Formula	Theory	Remark	Co-C distance in the transition state (breaking bond) [Å]	Magnitude of the transition state's imaginary frequency (rigid slab) [cm-1]	Net Bader charge on the adsorbate in the transition state [e]	Zero-point correction to the forward barrier [eV]
surface reaction Co(CH3N(CH2)CH2CH2N(CH3)CH3)_ads → Co_ads + CH3N(CH2)CH2CH2N(CH3)CH3_ads on Co/Si-terminated CoSi2(110)	rev-vdW-DF2	an earlier saddle may be higher	2.43	86	-0.23	-0.04